Calculated properties

| crystal | space group | system | functional | near-Fermi-level density of states (DOS, window half-width ≈ 0.4 eV) [states/eV per atom] |
|---|---|---|---|---|
| Ca5Sn2Sb | Fmmm, #69 | In dopant on a Sn site (In_Sn), substituted fraction x = 1/8 | DFT (PBEsol) | 0.414 |
| Nb2IrSi2 | C2/m, #12 | - | hybrid DFT (HSE06) | 0.335 |